DFT results

With HSE06+D3(BJ), we obtain for monoclinic Hf2ZrS2Te2Se2 (C2/m, monoclinic) (remark: doubtful: it includes the strain energy of another functional's geometry) an energy of mixing from Hf2ZrS2Se4 and Hf2ZrS2Te4 in the C2/m structure of 2.810 meV/atom.
Calculations on Hf2ZrS2TeSe3 (Cm) with r²SCAN+D3(BJ) yield an energy of mixing from Hf2ZrS2Se4 and Hf2ZrS2Te4 in the C2/m structure of 6.706 meV/atom.
With rMS-RPBEl, we obtain for monoclinic Hf2ZrS2Te3Se (Cm, monoclinic) (remark: doubtful: it includes the strain energy of another functional's geometry) an energy of mixing from Hf2ZrS2Se4 and Hf2ZrS2Te4 in the C2/m structure of 3.983 meV/atom.